DFT results

[HISS+SOC] ZrVSi (P4/nmm): lowest optical phonon at the zone centre (negative if imaginary) = 154.7 cm⁻¹
[HSE06] Na3AgCl3Br (Pm-3m): volume = 23.4 Å³/atom
[HSE06] Ti3Zn2Ga (P4/mmm), biaxial ε_∥ = -1.5%, (001) plane: calculated band gap = 0.00 eV
[PBEsol] MgCdGe2BiAs3 (P1): energy of formation = -0.06 eV/atom